{"compound": "gaseous MgCl(NEtMe)⁻", "system": "doublet, anion of: chloro(ethylmethylamido)magnesium", "method": "ωB97X-D3(BJ)", "distance between Mg and Cl [angstrom]": 2.319, "distance between Mg and N [angstrom]": 1.964, "∠Cl–Mg–N [deg]": 115}